ωB97X-D3(BJ) predicts that the transition state of the gas-phase oxidative addition PtCl2(CO)2 + H2 → PtH2Cl2(CO)2 (singlet path) has a magnitude of the imaginary frequency of 492 cm-1 and a total Hirshfeld charge on the first reactant's atoms of -0.07 e. ωB97X-D3(BJ) predicts that the transition state of the gas-phase silylation MoO2(acac)2 + Si2H6 → MoO2(SiH3)(acac) + SiH3OC(CH3)(CHC(CH3)(O)) (singlet path; acac: acetylacetonate) has a magnitude of the imaginary frequency of 131 cm-1, a Mo-H distance (additional bond between the two reactants) of 1.87 Å, a Mo-H Mayer bond order (additional bond between the two reactants) of 0.41 and a total Hirshfeld charge on the first reactant's atoms of 0.08 e. ωB97X-D3(BJ) gives the gas-phase ligand-exchange TS for TiBr4 + SiCl4 → TiBr3Cl + SiBrCl3 (singlet path) a magnitude of the imaginary frequency of 63 cm-1 and a total Hirshfeld charge on the first reactant's atoms of 0.06 e. ωB97X-D3(BJ) gives the transition state of the gas-phase abstraction MoOF4 + CH3 → MoOF3 + CH3F (doublet path) a magnitude of the imaginary frequency of 812 cm-1, a Mo-C distance (additional bond between the two reactants) of 3.49 Å, a Mo-C Mayer bond order (additional bond between the two reactants) of 0.30, a total Hirshfeld charge on the first reactant's atoms of -0.21 e and a net spin population on the first reactant's atoms of 0.42.